C8HN4O2Rb (P2_1/c) by r²SCAN+rVV10 → electrons per atom (filled shells, Rb 4p) 6.0, band centre from the valence band top (filled shells, Rb 4p) -9.13 eV, electrons per atom (filled shells, C 2p) 2.3, band centre from the valence band top (filled shells, C 2p) -5.74 eV, electrons per atom (filled shells, O 2p) 4.6, band centre from the valence band top (filled shells, O 2p) -4.06 eV
Au3SrGe2 (C2/m) by r2SCAN meta-GGA → mean Bader charge (Sr) 1.45 e, mean Bader charge (Au) -0.57 e, mean Bader charge (Ge) 0.13 e